First-principles data

At the ωB97M(2)//PBE0-D3(BJ) level, the gas-phase reaction MoO2I2 + NH3 → MoO2I(NH2) + HI (remark: not checked against measurements) shows a reaction enthalpy at 298 K of 58.2 kJ/mol.

According to HSE06, La-doped wurtzite AlN with La on 4.17% of cation sites (stress-free, one quasi-random Al46La2N48 cell) has a longitudinal sound speed along c at open circuit of 10.41 km/s.

According to r²SCAN, interstitial Ru diffusion in hexagonal La₂O₃ (path: the lowest for long-range travel within one plane, charge +1) (remark: not checked against measurements) has a migration barrier of 2.09 eV and a migration volume (positive if pressure raises the barrier) of 15.0 Å³.

At the r²SCAN level, a single calcium adatom on the calcium-terminated (010) face of CrB-structured CaSi (ideal cut, lowest-energy termination) (remark: not checked against measurements; uses lower magnetic states in which it wasn't relaxed) shows a Vineyard attempt frequency (across [001]) of 3.5 THz and a magnitude of the saddle's imaginary frequency (across [001]) of 1.2 THz.